formula, symmetry, case, functional, remark, A_iso(¹¹⁵In) [MHz], "axial component of the ¹¹⁵In hyperfine tensor, (A∥ − a_iso)/2 [MHz]"
bixbyite In2O3, Ia-3, "N on O's site next to Ti on In's site, charge +1, spin 1/2, on the In site with 6 O at a mean 2.19 Å, about C1 symmetry, nucleus: In with 5 O at 2.18 to 2.21 Å and 1 N at 2.28 Å, 2.28 Å from the atom with the most spin", PBEsol on HSE06 geometries, this charge is never the stable one; the isotropic part lacks core polarization, -125, 1.84